{"formula": "oxygen interstitial (O_i) in amorphous Ga-Zn oxide with Ga:Zn = 1:2", "case": "at a site where it rests at charge 0 as a peroxide ion, with O bonded to Ga at 1.94 Å, Ga at 1.94 Å, and O bonded to Zn at 2.05 Å, Zn at 2.06 Å", "xc": "HSE06 (relaxed in HSE06)", "remark": "a learned potential made the glass; not checked against measurements, and a related check on crystals missed; one site in one model; a lower form exists; includes a lasting rearrangement of the glass", "transition level ε(1−/2−) measured down from the CBM [eV]": 1.64, "transition level ε(0/2−) measured from the VBM [eV]": 1.25, "transition level ε(1−/2−) measured from the VBM [eV]": 1.18}
{"formula": "F_O in amorphous In-Ga-Zn-O (In:Ga:Zn = 2:3:1)", "case": "at an O site originally bonded to Ga at 1.91 Å, Zn at 1.95 Å, Zn at 1.98 Å, In at 2.20 Å", "xc": "HISS", "remark": "a learned potential made the glass; not checked against measurements; one site in one model; one of its charges may have a lower form; the ion has left its site, so it's more like an interstitial near a neutral vacancy; a lower form of another sort isn't counted", "transition level ε(1+/1−) measured down from the CBM [eV]": -0.24}